DFT results

ATO-type SiO2 containing 4 bridging CH2 groups
functional: PBE-D3
refractive index: 1.532
static permittivity: 3.91
density: 1.99 g/cm³

Ba2SrTeO6 in No. 12
functional: r2SCAN, of the electrons alone
refractive index: 1.906
birefringence: 0.015

ZIF with beryllium centers, hydrogen at ring sites 4 and 5, and bromine at site 2
functional: PBE-D3
refractive index: 1.462
static permittivity: 2.33
largest sphere that fits: 8.79 Å

ATO-type SiO2 containing 6 bridging NH groups
functional: PBE perturbation theory
refractive index: 1.502

LuPaO4 in No. 123
functional: r2SCAN, of the electrons alone
refractive index: 2.253
birefringence: 0.110

LiSiBO4 in No. 20
functional: r2SCAN, of the electrons alone, at long wavelengths
refractive index: 1.614
birefringence: 0.010

ZIF with cadmium centers, fluorine at ring sites 4 and 5, and hydrogen at site 2
functional: PBE-D4
refractive index: 1.262
density: 1.05 g/cm³

ZIF with zinc centers, fluorine at ring sites 4 and 5, and chlorine at site 2
functional: PBE-D3
refractive index: 1.358
static permittivity: 2.13
density: 1.38 g/cm³

Ca2H2S3 in P-3m1
functional: r2SCAN, of the electrons alone, at long wavelengths
refractive index: 1.916
birefringence: 0.069

ZIF with cadmium centers, hydrogen at ring sites 4 and 5, and fluorine at site 2
functional: PBE-D4
refractive index: 1.261
density: 0.958 g/cm³

CsAlSe2 in No. 15
functional: r2SCAN, of the electrons alone, at long wavelengths
refractive index: 1.905
birefringence: 0.176

ZIF with cadmium centers, fluorine at ring sites 4 and 5, and bromine at site 2
functional: PBE-D3
refractive index: 1.345
static permittivity: 2.21
density: 1.60 g/cm³

ZSM-22-type SiGeO4 (TON) with 1 CF2 linkages
functional: PBE-D4
refractive index: 1.542
static permittivity: 4.28
density: 2.68 g/cm³

LiPbF3 in Pm-3m
functional: r2SCAN, of the electrons alone
refractive index: 1.871
birefringence: 0.000

PbGe(BO3)2 in R-3
functional: r2SCAN, of the electrons alone, at long wavelengths
refractive index: 1.940
birefringence: 0.068

ZIF(Mg) with F at each of ligand sites 2, 4 and 5
functional: PBE perturbation theory
refractive index: 1.258